{"formula": "underdense amorphous InGaZnO4 of density 5.53 g/cm³", "case": "Ga atom (bonded to 4 O; 3.61 Å from the defect) at interstitial H (charge -1; as a hydroxyl; nearest metals Zn at 2.4 Å, Zn at 2.5 Å, Zn at 2.6 Å, In at 3.3 Å and Ga at 3.4 Å)", "xc": "r2SCAN", "remark": "not checked against measurements; a learned potential made the glass; it may ionize in a larger cell; metals trap two of the electrons, and in HSE06 such forms are almost never as stable as charge +1; includes a lasting rearrangement of the glass; without the cell's charged background, about 0.2 eV higher per unit of positive charge; with the core hole its sign may differ", "initial-state Ga 1s binding-energy shift (relative to its element's mean in the defect-free film) [eV]": 0.04, "initial-state Ga 1s binding-energy shift (relative to the same atom without the defect) [eV]": 0.03}